DFT results

Crystal  Symmetry  Case  Functional  Remark  Result
orthorhombic ordered PdAu6Al0.5In0.5  Cmmm  -  PET-OMAD-S (machine-learned potential)  -  transverse sound velocity v_t of the polycrystalline aggregate 1.288 km s⁻¹; θ_D^el 170.5 K
hexagonal InZnHf4N2  P-6m2  -  r²SCAN  -  electronic DOS in a window of about ±0.4 eV centered on the Fermi energy 0.304 states/eV per atom
monoclinic Sn6Se4S  C2  -  HSE  -  electronic DOS in a window of about ±0.4 eV centered on the Fermi energy 0.264 states/eV per atom
tetragonal IrCoFeTi3  I4/mmm  -  PET-OMat-S (machine-learned potential)  -  formation energy -0.58 eV per atom
trigonal ZnPt6La2  P-3m1  -  vdW-DF-cx  -  electronic DOS in a window of about ±0.4 eV centered on the Fermi energy 0.381 states/eV per atom
trigonal Ti2SiMoC4  P3m1  Ge replacing C (Ge_C) (next to 1 Si and 3 Ti), substituted fraction x = 1/16  LAK  doubtful: it includes the strain energy of another functional's geometry  substitution energy E_sub 3.38 eV
trigonal Ga2Mg2S5  P-3m1  2D sheet, thickness of 2 layers  r2SCAN+D3(BJ)  -  ionisation energy 5.74 eV
orthorhombic ordered Sc0.25Ga0.5Al0.25N  Cmmm  Fe replacing Ga (Fe_Ga), substituted fraction x = 1/8  r2SCAN+rVV10  -  substitution energy E_sub 0.70 eV
HP2-silicon(IV) sulfide  -  -  PBEsol+D3  -  calculated widest band gap in the vicinity of the Fermi level 2.750 eV; calculated energy gap between occupied and unoccupied states 2.750 eV
Na3GaI4  I4/mmm  neutral Na vacancy (site 1 of 2), 32-atom cell  r²SCAN  doubtful: the moment doesn't fit the electron count, so bands are partly filled on this k-mesh  net spin magnetic moment per cell 0.555 μ_B; largest single-site spin moment (m_max) 0.054 μ_B
orthorhombic Cu3PdLa2As4  C222  Li replacing Cu (Li_Cu) (4-fold site), substituted fraction x = 1/9  r²SCAN  doubtful: the k-mesh, or the interpolation on it, may be too coarse  cell parameter a 6.147 Å; cell length b 6.192 Å
vacancy-ordered double perovskite Rb2TeI6  P4/mnc  neutral I vacancy (5-fold site), 36-atom cell, from the pure elements  r²SCAN  -  formation energy E_f 1.29 eV
hexagonal Cr2W2CN3  P-6m2  neutral C monovacancy (V_C), 32-atom simulation cell  HSE  -  electronic DOS in a window of about ±0.4 eV centered on the Fermi energy 0.376 states/eV per atom
orthorhombic PtCoFe2B2  Fmm2  (110) slab, 7.4 Å thick  HSE  doubtful  work function Φ 4.45 eV
monoclinic silver(I) permanganate  P21/c  (010) slab, 12.5 Å thick  HSE12s  doubtful: it includes the strain energy of another functional's geometry  surface energy per unit area 0.11 J/m2
rhombohedral NiB2SiO6  R-3  -  GGA-PBEsol  -  largest single-site spin moment (m_max) 1.624 μ_B
KCoCl3  P63/mmc  (10-10) surface, 17.7 Å film  HSE  -  largest single-site spin moment (m_max) 2.711 μ_B
rhombohedral Bi4Ga4CdS  R3m  (010) slab, 6.6 Å thick  HSE  -  EA 3.95 eV
tetragonal ordered Cu4Si0.5Ge0.5  P4/m  -  optB86b-vdW  -  electronic DOS in a window of about ±0.4 eV centered on the Fermi energy 0.268 states/eV per atom
tetragonal ULiN2  I41/amd  (001) slab, 8.3 Å thick  r²SCAN  -  EA 1.94 eV
Fe4TiSi3  P4/mmm  P substituting for Si (site 1 of 3), 1 in 12  PET-OMat-S (machine-learned potential)  -  substitution energy E_sub 0.75 eV
tetragonal SnIn2AgAu2  P-4m2  Pd replacing Sn (Pd_Sn), substituted fraction x = 1/4  vdW-DF2  -  electronic DOS in a window of about ±0.4 eV centered on the Fermi energy 0.388 states/eV per atom
monoclinic MnCd2SbO6  C2/m  Hg replacing Cd (Hg_Cd), substituted fraction x = 1/8  GGA-PBEsol  not the ground state  substitution energy E_sub 1.75 eV
MoPt2Ag  P4/mmm  (110) surface, 7.9 Å film  r²SCAN  -  work function Φ 4.79 eV
tetragonal ZrMgN2  I41/amd  (110) slab, 11.0 Å thick  HSE  -  calculated minimum direct band gap 1.911 eV
triclinic Hg3ZnCd2S5Te  P1  -  HSE  -  mass density 6.240 g/cm^3; mean distance to the closest neighbouring atom 2.499 Å; cell parameter a 6.851 Å; cell length b 7.253 Å; c 7.256 Å; average nearest-neighbor distance around Zn (CN = 4) 2.428 Å
rhombohedral NiFe3Zr2  R-3m  neutral Fe-on-Ni antisite defect (Fe_Ni), 24-atom host supercell, chemical potentials taken from the elemental phases  SevenNet-l3i5 (machine-learned potential)  not the ground state  formation energy E_f -0.07 eV
Ti2V3C4  C2/m  W substituting for V (5-fold site), 1 in 9  GGA-PBEsol  -  electronic DOS in a window of about ±0.4 eV centered on the Fermi energy 0.412 states/eV per atom
Rb2CaCl2I2  I4/mmm  (100) surface, 5.3 Å film  r2SCAN+SOC  doubtful: it includes the strain energy of another functional's geometry  surface energy per unit area 0.19 J/m2
rock-salt lanthanum monoarsenide  Fm-3m  -  LAK  -  calculated band gap 0.21 eV
orthorhombic Ti2HfO  Cmmm  (100) slab, 9.2 Å thick  HSE  -  work function Φ 4.05 eV
orthorhombic iron monoboride  Cmcm  Mn replacing Fe (Mn_Fe), substituted fraction x = 1/12  r²SCAN  -  electronic DOS in a window of about ±0.4 eV centered on the Fermi energy 0.453 states/eV per atom; spin polarisation in the vicinity of the Fermi level -44.53 %; net spin magnetic moment per cell 23.7 μ_B; largest single-site spin moment (m_max) 2.331 μ_B